Simulation summary

Formula; Space group; System; Functional; Remark; Result
HfAu₃; #59; in the setting with a < b; r²SCAN+SOC; not checked against measurements; "ρ₀λ product along a (constant mean free path approximation) 16.9 ×10⁻¹⁶ Ω m²; resistivity–mean free path product for transport along b, constant-λ approximation 10.1 ×10⁻¹⁶ Ω m²; ρ₀λ product along c (constant mean free path approximation) 23.7 ×10⁻¹⁶ Ω m²; direction-averaged ρ₀λ product (constant mean free path approximation) 15.0 ×10⁻¹⁶ Ω m²"
YPtGe2; Immm; r2SCAN structure, axes a < b < c; HSE06; -; "ρ₀λ product along a (constant mean free path approximation) 18.5 ×10⁻¹⁶ Ω m²; resistivity–mean free path product for transport along b, constant-λ approximation 45.1 ×10⁻¹⁶ Ω m²; ρ₀λ product along c (constant mean free path approximation) 26.7 ×10⁻¹⁶ Ω m²; ρλ product (constant mean free path, from the direction-averaged conductivity) 26.4 ×10⁻¹⁶ Ω m²"
Ni₃Sn₄; #12; -; RPBE; not checked against measurements; "product of resistivity and mean free path along the a axis, (ρλ)_xx, constant-λ model 19.8 ×10⁻¹⁶ Ω m²; product of resistivity and mean free path along the b axis, (ρλ)_yy, constant-λ model 10.7 ×10⁻¹⁶ Ω m²; resistivity–mean-free-path product ρλ, zz, constant-λ approximation 18.4 ×10⁻¹⁶ Ω m²; resistivity–mean free path product ρλ, xz component, constant-λ approximation 5.38 ×10⁻¹⁶ Ω m²; direction-averaged ρ₀λ product (constant mean free path approximation) 14.5 ×10⁻¹⁶ Ω m²"